Simulation summary

| Formula | Symmetry | Method | Mean atomic volume [Å³ per atom] |
|---|---|---|---|
| Ba$_3$H$_5$I | Cmcm | r²SCAN+rVV10 | 21.5 |
| ZrRb$_4$Te$_4$ | P4$_2$/nmc | r²SCAN+rVV10 | 45.7 |